According to transition-state theory on r2SCAN+rVV10 (no better than guessing on published processes), the initial uptake of trimethylaluminium after the inhibitor bis(dimethylamino)dimethylsilane (100 Pa; a full layer wherever it stays) on bare W(110) versus amorphous SiO2 with 4.1 OH per nm² (precursor at 10 Pa) (remark: this method missed its lab check on sticking probabilities; first steps on ideal surfaces, not a film's selectivity; one patch of a glass that a learned potential made; the limits are for a further step that takes 1 s or no time; the slab has a lower form; this approach missed its lab check on selectivity; uptake on SiO2 is rough; uptake on W(110) is rough) has a minimum log10 ratio of the uptake rate on W(110) to that on SiO2 at 150 °C of -6.7, a minimum log10 ratio of the uptake rate on W(110) to that on SiO2 at 250 °C of -0.2, a minimum log10 ratio of the uptake rate on W(110) to that on SiO2 at 350 °C of 0.1, a log10(uptake rate on W(110) / uptake rate on SiO2) at 150 °C, upper limit of 6.0, a log10(uptake rate on W(110) / uptake rate on SiO2) at 250 °C, upper limit of 6.0 and a log10(uptake rate on W(110) / uptake rate on SiO2) at 350 °C, upper limit of 5.9.